Computed values

Q: What does DFT (PBEsol) give for a two-dimensional (2D) nanosheet of PbSe?
A: The mean 2D Young's modulus is 53.28 N/m.

Q: What does DFT (PBE) give for CdHgS2 (Pmm2) (-2% biaxial strain in the (100) plane)?
A: The length of lattice vector a is 4.307 angstrom, the lattice parameter b is 4.139 angstrom, the c-axis length is 17.50 angstrom, the mass per unit volume is 6.021 g/cc, the ⟨dNN⟩ is 2.561 angstrom and the shortest bond length from Cd to its first coordination sphere is 2.550 angstrom.

Q: What does RPBE give for orthorhombic HfZr₂GeS₈ (Pmm2, No. 25)?
A: The harmonic average of the effective mass of holes over crystal directions is 0.506 mₑ.

Q: What does DFT (PBEsol) give for tetragonal NiPd (P4/nmm, No. 129)?
A: The mass per unit volume is 10.91 g/cc, the ⟨dNN⟩ is 2.494 angstrom, the length of lattice vector a is 2.663 angstrom, the c-axis length is 7.088 angstrom and the average nearest-neighbor distance at the 12-coordinate Pd site is 2.678 angstrom.